First-principles data

amorphous 1:2:1 indium-gallium-zinc oxide, O atom (bonded to 2 In and 1 Ga; 2.99 Å from the defect) at an O vacancy holding one H (charge +1; as H on metal; the missing O was bonded to 1 In and 2 Ga; nearest metals Ga at 1.6 Å, Ga at 2.8 Å, In at 2.8 Å, In at 2.9 Å and Zn at 3.2 Å) by LAK on r2SCAN geometries (remark: such values missed their lab check; a learned potential made the glass) → C_Q(¹⁷O) 3.26 MHz
wurtzite aluminium nitride in #186, Hf_Al–Va_Al, charge +1, spin 3/2, about Cs symmetry, nucleus: Al with 4 N at 1.87 to 1.88 Å, 1.88 Å from the atom with the most spin, mean of 2 alike by DD-PBE0 on HSE06 geometries (remark: the ground state is unsure) → aluminum-27 nuclear quadrupole coupling eQV_zz/h 2.97 MHz, ∫(ρ↑ − ρ↓) dV over the atom's Voronoi cell 0.000 electrons